VW2S5Te [#156], in the unit cell of W2ZrS5Te
functional: r²SCAN+D3(BJ)
elastic modulus C13: 5.70 GPa
elastic modulus C33: 29.91 GPa
elastic modulus C44: 13.17 GPa
maximum site-projected spin moment: 1.162 μB
Poisson's ratio (Hill): 0.182

Al, [001], [110] shear strain component = +3.38%
functional: LDA
DOS within ~0.2 eV of EF: 0.371 states/eV per atom
average band velocity magnitude at EF: 14.95 10⁵ m/s
E_strain: 2.860 meV per atom
σ_shear: 1.897 GPa

Ir7Hf [#225]
functional: PBEsol
Poisson's ratio (Hill): 0.254
isotropic aggregate VP: 5.318 km/s
transverse sound velocity vt of the polycrystalline aggregate: 3.053 km/s
Debye temperature from elastic constants: 413.7 K

C22H8NiO6S12 [P21/c], at 1.5 GPa
functional: rVV10
remark: doubtful
conduction-band effective mass: 1.78 m_e

GaCdCo2Ir2Ti2 [#115], in the unit cell of Ti2Ir2Co2ZnGa
functional: PBEsol
transverse sound velocity vt of the polycrystalline aggregate: 1.986 km/s
Debye temperature from elastic constants: 284.6 K

SnZnAgNaS4 [#82], +2% (100) biaxial strain
functional: PET-OMAD-S (machine-learned potential)
E_strain: 2.312 meV per atom
direction-averaged in-plane stress σip (positive for tension): 0.749 GPa

NbSn2S2Se4 [P3m1]
functional: LDA
DOS within ~0.2 eV of EF: 0.603 states/eV per atom

Mn2HfP2 [#139]
functional: PBEsol
bulk modulus: 223 GPa